YNiB2 (Amm2, orthorhombic), +0.75% uniaxial strain parallel to [100] | r2SCAN (remark: without LO-TO splitting) | highest zone-center phonon frequency: 1021 cm⁻¹